Computed values

| compound | symmetry | method | formation enthalpy [eV/atom] |
|---|---|---|---|
| orthorhombic BeN<sub>2</sub>Si | - | r2SCAN+rVV10 | -1.46 |
| AgAl<sub>4</sub>Ga<sub>3</sub>S<sub>12</sub>Tl<sub>2</sub> | P1 | r²SCAN | -0.96 |